Re (space group P63/mmc), Sc on Re's site at the I2 stacking fault on (0001) | r2SCAN (remark: this method missed its lab check) | change in fault energy per 1% of sites, estimated for a dilute random solid solution -54.0 mJ/m²
Ir (space group Fm-3m), Pb on Ir's site at the coherent twin boundary on (111) | r2SCAN (remark: this method missed its lab check) | change in fault energy per 1% of sites, estimated for a dilute random solid solution -5.2 mJ/m²
copper (space group Fm3̄m, cubic), Te_Cu at the ISF on the (111) plane | r2SCAN (remark: this method missed its lab check) | change in fault energy per 1% of sites, estimated for a dilute random solid solution -13.1 mJ/m²
platinum (space group Fm3̄m, cubic), Mg_Pt at the ISF on the (111) plane | r2SCAN (remark: this method missed its lab check) | change in fault energy per 1% of sites, estimated for a dilute random solid solution -6.1 mJ/m²
Ru (space group P63/mmc), Be on Ru's site at the I1 stacking fault on (0001) | r2SCAN (remark: this method missed its lab check; the reference site may not be converged) | change in fault energy per 1% of sites, estimated for a dilute random solid solution -9.6 mJ/m²
gold (space group Fm3̄m, cubic), Nb_Au at the ISF on the (111) plane | r2SCAN (remark: this method missed its lab check) | change in fault energy per 1% of sites, estimated for a dilute random solid solution 6.3 mJ/m²
Rh (space group Fm-3m), Li on Rh's site at the intrinsic stacking fault on (111) | r2SCAN (remark: this method missed its lab check) | change in fault energy per 1% of sites, estimated for a dilute random solid solution -15.9 mJ/m²
aluminium (space group Fm3̄m, cubic), Ge replacing Al at the coherent twin interface with (111) twin plane | r²SCAN (VASP) (remark: this method missed its lab check) | change in fault energy per 1% of sites, estimated for a dilute random solid solution -2.1 mJ/m²
hafnium metal (space group P6₃/mmc, hexagonal), Li substituting for Hf at the I2 intrinsic stacking fault on (0001) | r2SCAN (remark: this method missed its lab check) | change in fault energy per 1% of sites, estimated for a dilute random solid solution -7.2 mJ/m²